Calculated properties

At the PBEsol+DMFT level, Ru4Co2PdNi in Amm2 shows a calculated band gap of 0.00 eV.